Relaxed structures from a DFT study of SiH3SiH2SiH2 adsorbed on Si-terminated tetragonal WSi2(112) precovered with 18.5 W per nm²

They can include metastable forms and reference structures, such as a clean host or a free molecule. Learned potentials proposed many of the starting structures, and made any amorphous part.

A slab (H7Si63W47), relaxed in rev-vdW-DF2 with the first 48 atoms held:
117
Lattice="12.8777 0 0 -3.2607 9.6582 0 0 0 27.5" pbc="T T F"
Si 3.079 3.092 6
Si 9.518 3.092 6
Si -0.154 6.311 6
Si 6.285 6.311 6
Si 3.051 9.531 6
Si 9.49 9.531 6
Si 5.51 2.3 6.67
Si 11.949 2.3 6.67
Si 2.276 5.519 6.67
Si 8.715 5.519 6.67
Si -0.957 8.739 6.67
Si 5.482 8.739 6.67
W 1.479 1.485 7.322
W 7.918 1.485 7.322
W 4.685 4.705 7.322
W 11.124 4.705 7.322
W 1.451 7.924 7.322
W 7.89 7.924 7.322
Si 3.887 0.671 7.973
Si 10.326 0.671 7.973
Si 0.654 3.89 7.973
Si 7.093 3.89 7.973
Si 3.86 7.109 7.973
Si 10.299 7.109 7.973
Si 3.085 3.098 8.643
Si 9.524 3.098 8.643
Si -0.148 6.317 8.643
Si 6.29 6.317 8.643
Si 3.057 9.537 8.643
Si 9.496 9.537 8.643
W 5.493 2.283 9.294
W 11.932 2.283 9.294
W 2.26 5.503 9.294
W 8.699 5.503 9.294
W -0.973 8.722 9.294
W 5.465 8.722 9.294
Si 1.462 1.468 9.946
Si 7.901 1.468 9.946
Si 4.668 4.688 9.946
Si 11.107 4.688 9.946
Si 1.435 7.907 9.946
Si 7.874 7.907 9.946
Si 3.893 0.676 10.616
Si 10.332 0.676 10.616
Si 0.66 3.896 10.616
Si 7.099 3.896 10.616
Si 3.866 7.115 10.616
Si 10.304 7.115 10.616
W 3.065 3.083 11.304
W 9.512 3.078 11.276
W -0.154 6.313 11.307
W 6.269 6.302 11.267
W 3.046 9.517 11.302
W 9.477 9.536 11.304
Si 5.498 2.274 11.918
Si 8.711 5.518 11.862
Si -0.976 8.735 11.95
Si 5.447 8.698 11.941
Si 11.911 2.277 11.968
Si 2.25 5.487 11.97
Si 11.108 4.699 12.54
Si 7.923 1.443 12.616
Si 1.454 1.497 12.621
Si 4.68 4.686 12.583
Si 1.463 7.932 12.603
Si 7.876 7.91 12.563
W 3.919 0.674 13.23
W 10.312 0.667 13.247
W 7.124 3.914 13.16
W 10.296 7.153 13.218
W 0.644 3.908 13.304
W 3.856 7.081 13.267
Si -0.117 6.292 13.885
Si 6.259 6.29 13.917
Si 9.477 3.022 13.96
Si 3.067 3.108 13.978
Si 3.088 9.504 14.014
Si 9.418 9.543 13.956
Si 8.667 5.595 14.371
Si 5.799 2.339 14.575
Si 5.439 8.617 14.601
Si -0.98 8.901 14.618
Si 11.908 2.377 14.741
Si 2.155 5.489 14.783
W 10.982 4.777 15.094
W 1.387 1.588 15.228
W 4.838 4.68 15.182
W 7.818 7.803 15.189
W 1.41 8.097 15.216
W 8.026 1.298 15.364
W 10.627 0.562 16.032
W 3.901 1.447 15.972
W 7.708 3.822 15.996
W 3.779 6.91 16.215
W -0.873 6.913 16.258
W 0.327 4.097 16.442
W -2.884 8.778 16.402
W 6.517 6.064 16.73
W 10.273 3.021 16.777
W 2.968 3.901 16.813
W 9.227 6.056 16.752
W 3.047 9.527 16.813
W 5.558 8.548 17.062
W 5.872 2.487 17.173
W -0.083 1.398 17.418
W 1.427 6.249 17.405
W -0.413 9.194 17.355
H 6.293 1.057 18.321
Si 2.948 1.865 18.398
Si -1.033 3.496 18.621
Si 1.552 4.162 18.817
H 0.104 9.208 19.017
H -0.307 2.06 19.181
H 1.288 6.013 19.2
H 3.609 1.992 19.749
H -1.144 4.108 19.984
H 1.442 3.846 20.271

A slab (H7Si63W47), relaxed in rev-vdW-DF2 with the first 48 atoms held:
117
Lattice="12.8777 0 0 -3.2607 9.6582 0 0 0 27.5" pbc="T T F"
Si 3.079 3.092 6
Si 9.518 3.092 6
Si -0.154 6.311 6
Si 6.285 6.311 6
Si 3.051 9.531 6
Si 9.49 9.531 6
Si 5.51 2.3 6.67
Si 11.949 2.3 6.67
Si 2.276 5.519 6.67
Si 8.715 5.519 6.67
Si -0.957 8.739 6.67
Si 5.482 8.739 6.67
W 1.479 1.485 7.322
W 7.918 1.485 7.322
W 4.685 4.705 7.322
W 11.124 4.705 7.322
W 1.451 7.924 7.322
W 7.89 7.924 7.322
Si 3.887 0.671 7.973
Si 10.326 0.671 7.973
Si 0.654 3.89 7.973
Si 7.093 3.89 7.973
Si 3.86 7.109 7.973
Si 10.299 7.109 7.973
Si 3.085 3.098 8.643
Si 9.524 3.098 8.643
Si -0.148 6.317 8.643
Si 6.29 6.317 8.643
Si 3.057 9.537 8.643
Si 9.496 9.537 8.643
W 5.493 2.283 9.294
W 11.932 2.283 9.294
W 2.26 5.503 9.294
W 8.699 5.503 9.294
W -0.973 8.722 9.294
W 5.465 8.722 9.294
Si 1.462 1.468 9.946
Si 7.901 1.468 9.946
Si 4.668 4.688 9.946
Si 11.107 4.688 9.946
Si 1.435 7.907 9.946
Si 7.874 7.907 9.946
Si 3.893 0.676 10.616
Si 10.332 0.676 10.616
Si 0.66 3.896 10.616
Si 7.099 3.896 10.616
Si 3.866 7.115 10.616
Si 10.304 7.115 10.616
W 3.063 3.083 11.303
W 9.514 3.079 11.279
W -0.155 6.306 11.301
W 6.268 6.304 11.271
W 3.051 9.518 11.298
W 9.473 9.539 11.308
Si 5.499 2.283 11.906
Si 8.715 5.525 11.862
Si -0.979 8.733 11.947
Si 5.448 8.694 11.948
Si 11.913 2.277 11.977
Si 2.246 5.477 11.978
Si 11.114 4.7 12.543
Si 1.45 1.493 12.642
Si 7.924 1.455 12.606
Si 4.676 4.689 12.584
Si 1.469 7.917 12.576
Si 7.881 7.909 12.571
W 7.124 3.931 13.148
W 3.921 0.667 13.194
W 10.295 7.157 13.219
W 10.306 0.664 13.254
W 0.649 3.899 13.324
W 3.855 7.078 13.274
Si -0.11 6.299 13.892
Si 6.252 6.286 13.949
Si 9.481 3.011 13.978
Si 3.087 3.086 13.97
Si 3.089 9.514 13.983
Si 9.426 9.544 13.973
Si 8.684 5.601 14.365
Si 5.803 2.348 14.513
Si 5.441 8.621 14.599
Si -0.929 8.922 14.663
Si 11.922 2.383 14.766
Si 2.116 5.397 14.897
W 10.998 4.762 15.085
W 4.844 4.628 15.197
W 7.829 7.805 15.217
W 1.448 8.074 15.152
W 1.404 1.601 15.28
W 7.986 1.284 15.396
W 3.97 1.339 15.901
W 10.591 0.566 16.028
W 7.79 3.823 15.979
W 3.791 6.904 16.173
W -0.918 6.892 16.253
W -2.847 8.84 16.441
W 0.345 4.066 16.5
W 6.498 6.072 16.747
W 10.244 3.027 16.805
W 9.181 6.08 16.762
W 2.952 9.501 16.823
W 3.096 3.712 16.886
W 5.51 8.538 17.057
W 5.87 2.541 17.167
W 1.391 6.359 17.306
W -0.245 9.103 17.263
W -0.234 1.416 17.394
Si -1.053 3.509 18.658
Si 1.547 4.324 18.757
H 5.804 2.713 19.015
Si 4.269 3.423 19.12
H 1.384 6.044 19.141
H -0.356 2.037 19.186
H 4.689 4.623 19.916
H -1.134 4.118 20.023
H 3.769 2.415 20.112
H 1.439 3.933 20.196
